First-principles data

compound, symmetry, case, functional, remark, result
Nb2PtPd3, Pmm2, (100) in-plane biaxial strain of -0.75%, r²SCAN, -, volume 15.5 Å³ per atom
MnFe6Ge, P-6m2, +3.6% strain applied along the [11-20] axis, HSE06, -, spin polarisation near the Fermi level -32.07 %; largest spin moment on one atom 3.760 μB
AuAg, R-3m, -, PET-OMat-S (machine-learned potential), -, shear modulus (Hill average) 18.52 GPa; Young's modulus (Hill average) 52.57 GPa; energy relative to the I41/amd structure 24.12 meV/atom; Poisson's ratio (Hill average) 0.419; longitudinal speed of sound in a polycrystal 3.068 km/s; transverse speed of sound in a polycrystal 1.142 km/s
SrCaSn2O6, P4/mmm, -, DD-PBE0, -, calculated smallest direct gap 3.940 eV; median energy of the optical transitions 11.18 eV
V2ZrS4Te2, P-3m1, -, PBEsol+SOC, -, net moment 0.25 μB per atom
MnS6F2, C2/m, (010) in-plane biaxial strain of -3.6%, LDA, -, largest spin moment on one atom 4.322 μB
Al6N5As, R3, (0001) in-plane biaxial strain of +0.5%, HSE06, -, mean electron mass 0.26 electron masses
Ta2NbN3, P-6, (0001) in-plane biaxial strain of -0.75%, LAK, -, density of states within about 0.2 eV of the Fermi level 0.084 states/eV per atom
YTi2BiO6, I4mm, -, PET-OMat-S (machine-learned potential), without LO-TO splitting, top optical phonon 795 cm⁻¹
Cd2LuSbO6, C2/m, on the lattice of Ca2LuSbO6, PBEsol, -, onset of strong absorption (10 per μm) 3.208 eV; reflectance at 589 nm 17.12 %; refractive index at 589 nm 2.398; extinction coefficient at 589 nm 0.163; refractive index at 193 nm 2.516; extinction coefficient at 193 nm 0.807
PuTl3, Pm-3m, -, HSE06, -, net moment 0.00 μB per atom
LaZrPd6, P4/mmm, -0.75% strain applied along the [100] axis, PBEsol, -, "density of states within about 0.2 eV of the Fermi level 0.172 states/eV per atom; energy relative to the unstrained cell 0.501 meV/atom; uniaxial stress, positive in tension -1.272 GPa"
Ba4AgAuO6, Cmcm, at 5 GPa, PBEsol, -, hole mass (harmonic mean over directions) 0.689 m_e
Ba2TaNbO7, Amm2, same cell size and shape as Sr2TaNbO7, HSE06, -, calculated smallest direct gap 3.933 eV
TaIr2Co, Ama2, -, HSEsol+SOC, -, density of states within about 0.2 eV of the Fermi level 0.349 states/eV per atom
Ti6NiIn, Pm-3, at 1.5 GPa, r²SCAN, -, density of states within about 0.2 eV of the Fermi level 1.085 states/eV per atom